Calculated properties

When rhombohedral Ti$_3$S$_2$SeTe$_3$ (R3) is calculated with rev-vdW-DF2, the reflectance at 589 nm is 44.30 %, the refractive index at 589 nm is 2.875, the extinction coefficient at 589 nm is 2.373, the refractive index at 193 nm is 1.466 and the extinction coefficient at 193 nm is 1.392. When TiMo5 (P-3m1) is calculated with DFT-HSE06, the calculated band gap is 0.00 eV. When hemusite (Cu$_6$SnMoS$_8$) (+3.6% shear strain between [110] and [001]) is calculated with SG4, the hole mass (harmonic mean over directions) is 0.543 m_e. When orthorhombic C$_2$H$_6$Cl$_5$SeTa (Cmc2$_1$) (-2% biaxial strain in the (001) plane) is calculated with PET-OMat-S+D3(BJ) (machine-learned potential), the volume is 17.0 Å³/atom. When trigonal InGa$_7$Se$_5$S$_3$ (P3m1) (at 4.5 GPa) is calculated with rev-vdW-DF2, the calculated smallest direct gap is 0.845 eV. When orthorhombic Fe$_2$Ni$_5$Pd$_5$ (Pmm2) (Pmm2 order with 38% unlike pairs) is calculated with DFT-PBEsol, the density of states within about 0.4 eV of the Fermi level is 1.017 states/eV per atom, the spin polarisation near the Fermi level is -57.07 %, the largest spin moment on one atom is 3.094 μB and the energy relative to the Pmmm order with 67% unlike pairs is 9.461 meV/atom. We ran DFT-HSE06 on rhombohedral Mg$_3$ZnSTe$_3$ (R3m) and found that its mean electron effective mass is 0.21 m_e. When hexagonal Na$_3$Ba$_3$As$_2$Bi (P$\bar{6}$2m) is calculated with DD-r2SCANH, the calculated smallest direct gap is 1.582 eV. When hexagonal TiO$_2$ (P6$_3$/mmc) (at 6 GPa) is calculated with DFT-PBEsol (remark: without LO-TO splitting), the highest zone-center phonon frequency is 1090 cm-1. In the lab, TiO2 (rutile, P42/mnm) at ambient pressure shows a highest zone-centre phonon of 826 cm⁻¹ (single crystal, B2g mode). We ran DFT-r2SCAN on trigonal Ho$_2$CN$_2$O$_2$ (P$\bar{3}$m1) (at 5 GPa) and found that its volume is 13.3 Å³/atom. We ran PBEsol+D3(BJ) on rhombohedral MgZn$_5$S$_4$Te$_2$ (R3) and found that its volume is 21.8 Å³/atom. We ran DFT-r2SCAN on rhombohedral LaAlO$_3$ (R$\bar{3}$c) and found that its calculated band gap is 4.40 eV. Experimentally, it has a band gap of 5.6 eV (perovskite). We ran DFT-r2SCAN on monoclinic V$_2$Ti$_3$Si$_4$ (P2$_1$/c) and found that its density is 4.597 g/cm³, its mean distance to the nearest neighbour is 2.453 Å, its lattice constant a is 6.570 Å, its lattice constant b is 6.593 Å, its lattice constant c is 6.324 Å and its β of the conventional cell is 109.3 °. We ran DFT (LDA) on hexagonal Y$_2$HfCu$_6$ (P6/mmm) and found that its density of states within about 0.2 eV of the Fermi level is 0.693 states/eV per atom. We ran DFT-PBEsol on MgGeIn2Sb2O8 (Cm) and found that its hole mass (harmonic mean over directions) is 2.317 m_e. When trigonal GaBN$_2$ (P3m1) is calculated with DFT-r2SCAN, the calculated band gap is 3.64 eV. When trigonal Sn$_2$V$_2$STe$_7$ (P3m1) is calculated with r2SCAN+D3(BJ), the volume is 27.3 Å³/atom. We ran DFT-HSE06 on PbCd2ZnSe4 (Pm) (Pm order with 46% unlike pairs) and found that its lattice constant a is 7.929 Å, its lattice constant b is 4.276 Å, its lattice constant c is 7.002 Å, its density is 5.697 g/cm³ and its mean distance to the nearest neighbour is 2.594 Å. When CrGa3 (I4/mmm) is calculated with DFT-PBEsol (remark: not the ground state), the bulk modulus is 109 GPa. When Sr2UCdO6 (Fm-3m) is calculated with DFT-r2SCAN, the lattice constant a is 8.533 Å, the density is 6.646 g/cm³ and the mean distance to the nearest neighbour is 2.266 Å. We ran DFT-HSE06 on alpha-cristobalite GeO$_2$ (P4$_1$2$_1$2) and found that its calculated band gap is 5.33 eV. As measured, GeO2 (rutile, P42/mnm) has a band gap of 4.68 eV. We ran DFT-PBEsol on rhombohedral SrB$_2$PtO$_6$ (R$\bar{3}$) (-1.2% biaxial strain in the (0001) plane) and found that its hole mass (harmonic mean over directions) is 2.138 m_e, its energy relative to the unstrained cell is 2.390 meV/atom and its mean in-plane stress, positive in tension is -2.605 GPa. We ran DFT (LDA) on rhombohedral Cd$_3$ZnS$_3$Se (R3m) (on the lattice of Pb3ZnS3Se) and found that its calculated band gap is 0.17 eV. We ran HSE06+D3(BJ) on monoclinic PtTaS$_2$Se$_2$ (C2/m) and found that its density of states within about 0.2 eV of the Fermi level is 0.333 states/eV per atom. We ran DFT-HSE06 on orthorhombic LaTaN$_2$O (Fmmm) and found that its lattice constant a is 7.887 Å, its lattice constant b is 8.002 Å, its lattice constant c is 8.243 Å, its density is 9.292 g/cm³, its mean distance to the nearest neighbour is 2.140 Å and its shortest distance from Ta to its first shell of neighbours is 2.032 Å. When trigonal NaLi$_2$IrH$_6$ (P$\bar{3}$m1) is calculated with DFT-r2SCAN (remark: doubtful: two programs disagree under PBEsol), the hole mass (harmonic mean over directions) is 8.503 m_e. We ran DFT-HSE06 on GdBi2O4Cl (P4/mmm) (-2% biaxial strain in the (001) plane) and found that its largest spin moment on one atom is 6.894 μB, its energy relative to the unstrained cell is 10.87 meV/atom and its mean in-plane stress, positive in tension is -5.217 GPa. We ran SevenNet-0 (machine-learned potential) on fct CoPt (+2.25% shear strain between [100] and [001]) and found that its energy relative to the unstrained cell is 2.049 meV/atom and its shear stress is 2.147 GPa. When orthorhombic Zn$_2$OCl$_2$ (Fddd) (+0.5% uniaxial strain along [001]) is calculated with MACE-MPA-0+D3(BJ) (machine-learned potential), the volume is 17.1 Å³/atom. We ran DFT-PBEsol on AuCu2Ag (P4/mmm) (remark: without LO-TO splitting) and found that its highest zone-center phonon frequency is 211 cm-1. When orthorhombic Ag$_2$Al (Pmmn) (-1.5% biaxial strain in the (001) plane) is calculated with DFT-PBEsol, the volume is 16.1 Å³/atom. We ran DFT-r2SCAN on K8NaLi3As4 (Imm2) (on the lattice of K8NaLi3P4) and found that its mean electron effective mass is 0.19 m_e.